Computed values

[r²SCAN+rVV10] SnSSe/ZrSe₂ stack with the upper layer slid 5/12 of the long diagonal away from AbC CbA stacking, SnSSe uppermost in S-Sn-Se order from the bottom, AbC AcB at 1/3, sites lettered bottom first, anions capitalized, common strained lattice (remark: not checked against measurements): energy relative to AbC AcB stacking = 10.80 meV per unit cell, interlayer spacing between the facing atomic planes = 3.123 Å, electrostatic potential step (vacuum above minus below) = 317.7 mV
[LDA] two-layer PtSSe on PtSe₂ heterostructure in the AbC BaC stacking, with Se-Pt-S sequence from the bottom in the top layer, stacking listed bottom to top, anions in uppercase, layers strained to a common in-plane lattice constant (remark: not checked against measurements): energy relative to AbC AcB stacking = -3.12 meV per unit cell, interlayer spacing between the facing atomic planes = 2.699 Å, electrostatic potential step (vacuum above minus below) = -764.6 mV, interlayer shear mode of rigid layers = 21.1 cm-1, interlayer breathing mode of rigid layers = 31.1 cm-1